First-principles data

Crystal & Symmetry & Case & Functional & Remark & Result \\
\hline
WTi$_3$Si$_8$ & C222, No. 21 & In$_{\mathrm{Si}}$ (next to 9 Si, 4 Ti and 1 W), 1 in 16 & r2SCAN+D3(BJ)-ATM & - & average DOS within approximately ±0.4 eV of the Fermi level 0.305 states/eV per atom \\
A15 Mo3Pt & Pm-3n & Nb substituting for Mo, 1 in 24 & hybrid DFT (HSE06) & - & average DOS within approximately ±0.4 eV of the Fermi level 0.810 states/eV per atom \\
CuNiHfMg & F$\bar{4}$3m, No. 216 & Cd$_{\mathrm{Cu}}$, 1 in 8 & DFT (PBEsol) & - & average DOS within approximately ±0.4 eV of the Fermi level 0.647 states/eV per atom \\
LaRu2Zn2C & P4/mmm & Si substituting for C, 1 in 4 & DFT (r2SCAN) & - & average DOS within approximately ±0.4 eV of the Fermi level 0.422 states/eV per atom \\
Sr$_4$PSe$_2$ & P2$_1$/m, No. 11 & - & BLYP & - & average DOS within approximately ±0.4 eV of the Fermi level 0.433 states/eV per atom \\
BiSnAu$_3$In$_4$ & P3m1, No. 156 & Ge$_{\mathrm{In}}$ (site 4 of 4), 1 in 16 & DFT (PBEsol) & - & average DOS within approximately ±0.4 eV of the Fermi level 0.357 states/eV per atom \\
BaCaSb & P4/nmm & neutral Sb vacancy, 24-atom cell & DFT (r2SCAN) & - & average DOS within approximately ±0.4 eV of the Fermi level 1.146 states/eV per atom \\
Ga$_2$Co$_3$Fe$_3$ & Pmmm, No. 47 & - & HSE12 & - & average DOS within approximately ±0.4 eV of the Fermi level 0.241 states/eV per atom; spin polarization near the Fermi level -9.60 %; largest local spin magnetic moment μ$_{spin}$ 3.329 μB \\
NbHf$_2$S$_3$Te$_3$ & P3m1, No. 156 & - & r2SCAN+rVV10 & - & average DOS within approximately ±0.4 eV of the Fermi level 0.401 states/eV per atom \\
Ti$_4$N & Pm$\bar{3}$m, No. 221 & V$_{\mathrm{N}}^{×}$, 35-atom cell & DFT (r2SCAN) & - & average DOS within approximately ±0.4 eV of the Fermi level 0.981 states/eV per atom \\
CuCeLaO$_4$ & Cmcm, No. 63 & - & DFT (PBEsol) & doubtful & average DOS within approximately ±0.4 eV of the Fermi level 1.101 states/eV per atom \\
Al$_6$Co$_5$Ru & Cmmm, No. 65 & Ni$_{\mathrm{Co}}$ (site 3 of 3), 5% Ni & hybrid DFT (HSE06) & - & average DOS within approximately ±0.4 eV of the Fermi level 0.132 states/eV per atom \\
Cu$_2$Pd$_5$Hf & C2/m, No. 12 & V$_{\mathrm{Hf}}^{×}$, 32-atom cell & DFT (LDA) & - & average DOS within approximately ±0.4 eV of the Fermi level 0.778 states/eV per atom \\
Ni3Si & P63/mmc & - & hybrid DFT (HSE06) & - & average DOS within approximately ±0.4 eV of the Fermi level 0.372 states/eV per atom \\
PdIr$_2$Y$_3$ & Cmmm, No. 65 & V$_{\mathrm{Ir}}^{×}$, 24-atom cell & r2SCAN+SOC & - & average DOS within approximately ±0.4 eV of the Fermi level 0.466 states/eV per atom \\
Cr$_2$W & Fd$\bar{3}$m, No. 227 & V$_{\mathrm{Cr}}^{×}$, 24-atom cell & HSEsol & - & average DOS within approximately ±0.4 eV of the Fermi level 0.673 states/eV per atom \\
Pd$_2$Pt$_2$MoCr & Pmm2, No. 25 & - & MS1 & - & average DOS within approximately ±0.4 eV of the Fermi level 0.757 states/eV per atom \\
GaAu$_2$Mg$_3$Ca$_2$ & Cm, No. 8 & - & HSEsol & - & average DOS within approximately ±0.4 eV of the Fermi level 0.403 states/eV per atom \\
Cu$_4$TiMg & F$\bar{4}$3m, No. 216 & V$_{\mathrm{Cu}}^{×}$, 24-atom cell & hybrid DFT (HSE06) & - & average DOS within approximately ±0.4 eV of the Fermi level 0.473 states/eV per atom \\
Nb$_2$CSe$_2$ & - & P$_{\mathrm{C}}$ in a sheet, 1 in 9 & HISS & doubtful: the cells may differ in a second way, such as a distortion that only some of them made, so their differences needn't come from the stated change & average DOS within approximately ±0.4 eV of the Fermi level 0.129 states/eV per atom \\
SnZnNb$_4$C$_2$ & P$\bar{6}$m2, No. 187 & V$_{\mathrm{C}}^{×}$, 32-atom cell & r2SCAN+D3(BJ)-ATM & - & average DOS within approximately ±0.4 eV of the Fermi level 0.543 states/eV per atom \\
Ta$_2$Hf$_6$C$_5$N$_3$ & Pm, No. 6 & V$_{\mathrm{Hf}}^{×}$ (site 6 of 6), 32-atom cell & DFT (r2SCAN) & - & average DOS within approximately ±0.4 eV of the Fermi level 0.226 states/eV per atom \\
Ti$_5$NbSi$_6$ & Immm, No. 71 & - & WC & - & average DOS within approximately ±0.4 eV of the Fermi level 0.608 states/eV per atom \\
Al$_6$Cu$_2$AgNi & P3m1, No. 156 & Fe$_{\mathrm{Ni}}$, 1 in 4 & r2SCAN+rVV10 & - & average DOS within approximately ±0.4 eV of the Fermi level 0.214 states/eV per atom \\